Calculated properties

r²SCAN+rVV10 predicts that a freestanding Hf0.5Zr0.5O2 membrane with (001) faces and 6 cation layers, derived from the polar oIII polymorph (Pca2_1) (polar axis c, Hf and Zr in alternate planes, 1×2 cell, with 2 × (OH⁻ added on the positive face and H⁺ added on the negative face), doped with 1 La for Hf and 1 F for O per 53 Å² cell, dopants in the middle layers) (remark: not checked against measurements; includes a lasting rearrangement of the host) has a dopant-induced mean bond-vector change of cation layer 1 (layers counted from the polarization's positive face) of 0.02 angstrom, a dopant-induced mean bond-vector change of cation layer 2 (layers counted from the polarization's positive face) of 0.03 angstrom, a dopant-induced mean bond-vector change of cation layer 3 (layers counted from the polarization's positive face) of 0.07 angstrom, a dopant-induced mean bond-vector change of cation layer 4 (layers counted from the polarization's positive face) of 0.22 angstrom, a dopant-induced mean bond-vector change of cation layer 5 (layers counted from the polarization's positive face) of 0.40 angstrom and a dopant-induced mean bond-vector change of cation layer 6 (layers counted from the polarization's positive face) of 0.33 angstrom. r²SCAN+rVV10 gives a free-standing (100) film of 6 cation layers cut from polar orthorhombic (Pca21) ZrO2 (polar axis c, 1×2 cell, bare, doped with 1 La for Zr and 1 F for O per 51 Å² cell, dopants in the middle layers) (remark: not checked against measurements) a layer-resolved mean bond-vector change on doping, cation layer 1 from either surface, face-averaged of 0.06 angstrom, a layer-resolved mean bond-vector change on doping, cation layer 2 from either surface, face-averaged of 0.15 angstrom and a layer-resolved mean bond-vector change on doping, cation layer 3 from either surface, face-averaged of 0.14 angstrom. r²SCAN+rVV10 gives a free-standing (001) film of 6 cation layers cut from monoclinic (P21/c) Hf0.5Zr0.5O2 (Hf and Zr in alternate planes, 2×1 cell, bare, doped with 1 Ge for Hf per 53 Å² cell, dopants in the outermost cation layer at the face with the lower vacuum level before doping) (remark: not checked against measurements; includes a lasting rearrangement of the host) a mean doping-induced bond-vector change in cation layer 1 from the face with the higher pre-doping vacuum level of 0.01 angstrom, a mean doping-induced bond-vector change in cation layer 2 from the face with the higher pre-doping vacuum level of 0.02 angstrom, a mean doping-induced bond-vector change in cation layer 3 from the face with the higher pre-doping vacuum level of 0.03 angstrom, a mean doping-induced bond-vector change in cation layer 4 from the face with the higher pre-doping vacuum level of 0.07 angstrom, a mean doping-induced bond-vector change in cation layer 5 from the face with the higher pre-doping vacuum level of 0.22 angstrom and a mean doping-induced bond-vector change in cation layer 6 from the face with the higher pre-doping vacuum level of 0.52 angstrom. r²SCAN+rVV10 predicts that an unsupported 6-cation-layer HfO2 (001) slab cleaved from the antipolar Pbca phase (indexed with a = 10.0 Å, b = 5.2 Å, c = 5.0 Å, no adsorbates, Y-doped in the second cation layer, 2 Y on Hf sites and 1 O vacancy per 52 Å² cell) (remark: not checked against measurements; includes a lasting rearrangement of the host; includes a move of the O vacancy to the surface) has a mean change on doping in the bond vectors of cation layer 1, counted from the face near the dopants of 0.59 angstrom, a mean change on doping in the bond vectors of cation layer 2, counted from the face near the dopants of 0.45 angstrom, a mean change on doping in the bond vectors of cation layer 3, counted from the face near the dopants of 0.17 angstrom, a mean change on doping in the bond vectors of cation layer 4, counted from the face near the dopants of 0.04 angstrom, a mean change on doping in the bond vectors of cation layer 5, counted from the face near the dopants of 0.02 angstrom and a mean change on doping in the bond vectors of cation layer 6, counted from the face near the dopants of 0.01 angstrom. r²SCAN+rVV10 gives an M-phase (P21/c) Hf0.5Zr0.5O2 (001) film with 6 layers of metal ions and vacuum on both sides (Hf and Zr in alternate planes, 2×1 cell, bare, doped with 1 N for O and 1 F for O per 53 Å² cell, dopants in the middle layers) (remark: not checked against measurements) a mean doping-induced bond-vector change in cation layer 1 from the face with the higher pre-doping vacuum level of 0.01 angstrom, a mean doping-induced bond-vector change in cation layer 2 from the face with the higher pre-doping vacuum level of 0.02 angstrom, a mean doping-induced bond-vector change in cation layer 3 from the face with the higher pre-doping vacuum level of 0.04 angstrom, a mean doping-induced bond-vector change in cation layer 4 from the face with the higher pre-doping vacuum level of 0.13 angstrom, a mean doping-induced bond-vector change in cation layer 5 from the face with the higher pre-doping vacuum level of 0.06 angstrom and a mean doping-induced bond-vector change in cation layer 6 from the face with the higher pre-doping vacuum level of 0.03 angstrom. r²SCAN+rVV10 gives a free-standing (-111) film of 6 cation layers cut from monoclinic (P21/c) Hf0.5Zr0.5O2 (Hf and Zr in alternate planes, with 2 H2O taken up on each face, doped with 2 Y for Hf and 1 O vacancy per 44 Å² cell, dopants in the second cation layer at the face with the higher vacuum level before doping) (remark: not checked against measurements; sensitive to the arrangement of H) a mean doping-induced bond-vector change in cation layer 1 from the face with the higher pre-doping vacuum level of 0.48 angstrom, a mean doping-induced bond-vector change in cation layer 2 from the face with the higher pre-doping vacuum level of 0.47 angstrom, a mean doping-induced bond-vector change in cation layer 3 from the face with the higher pre-doping vacuum level of 0.20 angstrom, a mean doping-induced bond-vector change in cation layer 4 from the face with the higher pre-doping vacuum level of 0.10 angstrom, a mean doping-induced bond-vector change in cation layer 5 from the face with the higher pre-doping vacuum level of 0.05 angstrom and a mean doping-induced bond-vector change in cation layer 6 from the face with the higher pre-doping vacuum level of 0.04 angstrom.